Computed values

HSE06 gives Li6InN3 (Pnma) a computed bandgap of 2.61 eV.
r2SCAN+rVV10 gives the (111) surface of SiTe2 (Fdd2) a surface energy per unit area of 0.25 J/m².
r2SCAN+U gives Mn2InSbO6 (P-1, No. 2) (elements: metals) a lowest formation energy of an AB + BA antisite defect pair of 0.06 eV.
HSE06 predicts that NaBaHfSbO6 (P4_2/mmc, No. 131) has a formation energy per atom of -2.53 eV per atom.